DFT results

crystal; symmetry; system; functional; result
monoclinic InBr3; C2/m, monoclinic; 300 K; r2SCAN+rVV10; "median group velocity v_g of the heat carriers in the direction of maximum thermal conductivity 1.2 km/s; median heat-carrier lifetime in the most thermally conductive direction 11 ps"
BaB5O7F3; Cmc21; at 300 K; r²SCAN; "median group velocity v_g of the heat carriers in the direction of maximum thermal conductivity 1.9 km/s; median heat-carrier lifetime in the most thermally conductive direction 1.0 ps"
tetragonal WNi2Se4; I-42m, tetragonal; 300 K; r2SCAN+rVV10; "median speed of heat-carrying phonons along the lowest-κ direction 0.99 km/s; median lifetime of phonons carrying heat along the worst-conducting direction 34 ps"
NiPtO4; Cmmm; at 300 K; r2SCAN+U; "median speed of heat-carrying phonons along the lowest-κ direction 1.9 km/s; median lifetime of phonons carrying heat along the worst-conducting direction 28 ps"
rhombohedral SrPtB2O6; R-3, rhombohedral; 600 K; r²SCAN; "median speed of heat-carrying phonons along the lowest-κ direction 2.0 km/s; median lifetime of phonons carrying heat along the worst-conducting direction 9.5 ps"
hexagonal MoZnN2; P6_3/mmc, hexagonal; 300 K; r²SCAN; "median group velocity v_g of the heat carriers in the direction of maximum thermal conductivity 3.0 km/s; median heat-carrier lifetime in the most thermally conductive direction 3.1 ps"
SnHPO3; Cc; at 300 K; r2SCAN+rVV10; "median speed of heat-carrying phonons along the lowest-κ direction 1.2 km/s; median lifetime of phonons carrying heat along the worst-conducting direction 10 ps"
monoclinic AlBiSe; P2_1/m, monoclinic; 600 K; r2SCAN+rVV10; "median speed of heat-carrying phonons along the lowest-κ direction 0.68 km/s; median lifetime of phonons carrying heat along the worst-conducting direction 19 ps"